Calculated properties

Formula; System; Functional; Remark; Minimum nonbonded Zr(ads)···H(surf) distance [Å]
Zr(NEtMe)4 adsorbed on α-cristobalite SiO2(101) with 2.4 OSiMe3 and 2.4 OH per nm²; coverage 0.61 per nm², intact; r²SCAN+rVV10; one of several forms of this termination; 3.52